Computed values

compound	space group	system	theory	remark	result
Al in place of one Rh atom 2.2 Å below the Rh(111) surface	-	-	rev-vdW-DF2	-	signed vertical distance of Al above the clean slab's top atoms -2.14 Å; off-site displacement of Al 0.02 Å; Al–Rh NN distance 2.62 Å; Bader charge of the aluminum atom 2.03 e; maximum displacement of the host atoms 0.03 Å
RP-type layered perovskite Sr3Ti2O7	-	(001) film at -1% biaxial strain, space group I4/mmm	r2SCAN+rVV10	not checked against measurements	ECoN(Ti) 6; largest deviation of Ti from its ideal lattice site 0.04 Å; largest deviation of O from its ideal lattice site 0.05 Å
polar orthorhombic (Pca21) ZrO2 with Sn on 3.12% of the cation sites	-	stress-free, one quasi-random Zr31SnO64 cell	r2SCAN+rVV10	not checked against measurements	average high-frequency dielectric constant ε_∞ 5.05
fcc Cu	-	Ti_{Cu} center	DFT (PBEsol)	this method missed its lab check	isotropic elastic dipole (positive for lattice expansion) 5.1 eV
P at the coincidence interface of Rh(111) with Ta-terminated WC-type TaN(0001)	-	one solute atom per 1.00 nm², matched at 16:13 surface cells, rotated by 13.9°, TaN strained by 1.5% and 1.5%	DFT (PBEsol)	not checked against measurements; an idealized interface, with no sites tried inside the TaN	min E_seg vs. substitutional solute in bulk Rh (E_seg < 0: segregation favored) -0.67 eV
MoP	P-6m2	neutral P vacancy, removed P referred to the pure element	PBEsol on rescaled r2SCAN geometries	not checked against measurements	ΔE_f 3.19 eV
gas-phase dissociative electron attachment e⁻ + InMe(NEt2) → In(NEt2)⁻ + CH3	-	-	B2GP-PLYP-D3(BJ)//ωB97X-D3(BJ)	not checked against measurements	E_th (thermochemical, 0 K) 0.60 eV
bare Mo(110)	-	Ru atom (in O2Ru; bonded to 2 O, and to 4 Mo of the surface) of reacted RuO4 (split into ORu (on Mo) and 3 × O (on Mo)), coverage 0.89 per nm²	RPBE ΔSCF on r2SCAN+rVV10 geometries	its lab check passed, but had no case like this; its calibration, in a metal, may not carry over; other products may be lower; less sure for a transition metal in a compound	Ru 3d5/2 binding energy (referenced to the Fermi level, calibrated to one measured line) 279.24 eV
Bi_i in amorphous Al2O3	-	charge -1, Fermi level at mid-gap, mean over cells' lowest sites	DD-PBE0 on r2SCAN geometries	not checked against measurements; a learned potential made the glass	solution energy referenced to the isolated Bi atom 2.74 eV
α-quartz O2Si	P3221, no. 154	Pt_{Si} center, net spin 1 μB at charge -3 and 0 μB at charge -4	HSE06 hybrid DFT	one charge is never the lowest (negative U); an unsure charge correction	mass-weighted displacement ΔQ between charge states -3 and -4 4.41 amu^½ Å; maximum atomic displacement between charge states -3 and -4 0.63 Å
otherwise H-covered Si(001)-2×1 at ε∥ = −1.5%	-	reaction Cl* + H* → HCl(g) (recombinative desorption) with one atom from each of two neighbouring top atoms that aren't dimerised (SiH-Cl and SiH-H), 2.29 nm² cell	RPBE//r2SCAN+rVV10	r2SCAN+rVV10 missed its lab check on barriers; a lower path may exist	E_a 1.95 eV; activation energy of the reverse reaction starting from the adsorbed products 1.52 eV
rs-Al0.67Sc0.33N with 4.17 cation% Gd	-	stress-free, one quasi-random Al30Sc16Gd2N48 cell	DFT (PBEsol)	not checked against measurements	lattice constant a 4.261 Å